Computed values

rev-vdW-DF2 run on a-SiO2 (4.1 OH/nm²), band of the Si-Cl stretch of Cl bonded to Si (mixed with the skeletal bend at SiH bonded to Cl and two O; one mode per cell) at the reacting site after the step O-SiHCl2* + H2O → O-SiHCl(OH)* + HCl (earlier: SiHCl3 binds at O-H and loses Cl as HCl), 1.5 nm² cell (remark: such values missed their lab check in r2SCAN+rVV10; one small patch, and a learned potential made the glass; the product may have lower forms; less sure, as it couples to atoms that were held) finished: harmonic wavenumber = 495 cm-1
r2SCAN+rVV10 run on otherwise H-covered Si(001)-2×1, band of the scissor of SiH2 bonded to Cl and Sn (one mode per cell) at the reacting site after the step SiH2Cl2(g) → SiH2Cl* + Cl* (at the two atoms of one dimer (bare Si and bare Sn)), 2.4 nm² cell (remark: the product may have lower forms) finished: harmonic wavenumber = 929 cm-1, harmonic wavenumber with D in place of H = 672 cm-1
PBEsol at r2SCAN's lattice run on beta-Si3N4 (P63/m, no. 176), (Al_Si + Si_N) complex, charge +2, C1 symmetry, local vibrational mode: the highest of 3, mostly of atoms other than the defect's Al, in a phonon gap (remark: its lab check passed, but had no case like this) finished: harmonic wavenumber = 803 cm-1